## Ti4S4TeSe3, substitutional chlorine impurity at the selenium site (Cl(Se)) in a sheet, 1 in 9
DFT-PBEsol results
length of lattice vector a: 6.854 Å
thickness t measured between outermost atomic centres: 3.267 Å
⟨dNN⟩ (dopant site, 3-fold coordination): 2.529 Å
relative variation of the area per atom: -0.411 %

## hexagonal ordered GaTe0.5Se0.5 (P-6m2)
PBE+D3(BJ) results
length of lattice vector a: 3.932 Å
c lattice constant: 16.27 Å
ρ_calc: 5.276 g/cm³
average distance from each atom to its closest neighbor: 2.512 Å
avg. distance from Se to its 3 NNs: 2.525 Å

## tetragonal ZrHfN2F2 (P-4m2)
DFT-PBEsol results
length of lattice vector a: 3.625 Å
c lattice constant: 5.129 Å

## orthorhombic Al3NPAs (Imm2)
DFT-r2SCAN results
length of lattice vector a: 3.675 Å
length of lattice vector b: 3.678 Å
c lattice constant: 15.15 Å